Simulation summary

PET-OMat-S (machine-learned potential) predicts that Sc2Ag2Al (space group Cmmm) has a bulk modulus of 78 GPa. PET-OMat-S (machine-learned potential) gives TiZrN (space group C2/m) a bulk modulus of 147 GPa. r2SCAN predicts that GaNi6Mn (space group P-6m2) (remark: doubtful) has a bulk modulus of 193 GPa. PBEsol gives Ga3ZnY2 (space group P3m1) a bulk modulus of 81 GPa. PBEsol gives Ni6YGe6 (space group P6/mmm) a bulk modulus of 156 GPa. PBEsol gives half-Heusler SnCoTa a bulk modulus of 182 GPa. MEAM (force field) gives Ni2Pd3 (space group C2/c) a bulk modulus of 189 GPa. PBEsol predicts that MgSrSe2 (space group R-3m) has a bulk modulus of 54 GPa. BEEF-vdW gives Cd3ZnSTeSe2 (space group Amm2) a bulk modulus of 41 GPa. PBEsol predicts that Ga5Sc7Ge6O30 (space group P1) has a bulk modulus of 153 GPa. HSE06 gives NbZrCo4Ge4 (space group Cmmm) a bulk modulus of 192 GPa. PBEsol predicts that ordered Ba0.5Sr0.25Ca0.25 (space group F-43m) has a bulk modulus of 11 GPa. EAM (force field) gives Ag5Au2Pd (space group Pbam) a bulk modulus of 127 GPa. PET-OMat-S (machine-learned potential) predicts that Ni2PtCo3 (space group I4_1/amd) has a bulk modulus of 168 GPa. Stillinger-Weber (force field) gives HgCd2S2Se (space group Cmc2_1) a bulk modulus of 59 GPa. PBEsol predicts that CoRhP (space group P4/nmm) has a bulk modulus of 261 GPa. PET-MAD-S 1.6 (machine-learned potential) predicts that AgCuPd4Sc6 (space group I4/mmm) has a bulk modulus of 94 GPa. PBEsol gives CaAuAl2 (space group Cmcm) a bulk modulus of 76 GPa. PET-MAD-S 1.6 (machine-learned potential) gives Mg3Y2 (space group P4/mmm) a bulk modulus of 40 GPa. PBEsol predicts that PtTa5 (space group C2/m) has a bulk modulus of 230 GPa. SevenNet-0 (machine-learned potential) predicts that Ru3FeBe4Si4 (space group Imm2) has a bulk modulus of 177 GPa. r2SCAN predicts that Ga3ZnSr (space group Fmm2) has a bulk modulus of 57 GPa. rev-vdW-DF2 gives Sb2Se2Te (space group C2/m) a bulk modulus of 37 GPa. PBEsol predicts that SrMgPdGe2 (space group I-4m2) has a bulk modulus of 73 GPa. r2SCAN gives Ni4PtZr (space group F-43m) a bulk modulus of 221 GPa. r2SCAN gives Pd6ScY3Mg2 (space group I4mm) a bulk modulus of 100 GPa. MACE-MPA-0 (machine-learned potential) predicts that Ni8CoFe (space group P4/m) has a bulk modulus of 209 GPa. PBEsol predicts that In3Se3S (space group R-3m) has a bulk modulus of 54 GPa. r2SCAN+rVV10 gives Mo3Se4Te2 (space group Cm) a bulk modulus of 45 GPa. r2SCAN predicts that V3Ta3Si2Ge (space group P-6) has a bulk modulus of 202 GPa. PBEsol gives MgBa3Ge2 (space group Ibam) a bulk modulus of 26 GPa. PBEsol gives InAuHf (space group P-6m2) a bulk modulus of 132 GPa.